Simulation summary

When La2ZnAl2 (space group C2/m) is calculated with r2SCAN, the bulk modulus B0 is 53 GPa. We ran r2SCAN on HfAuZn2 (space group Cmcm) and found that its density of states at the Fermi energy is 0.57 per eV per atom.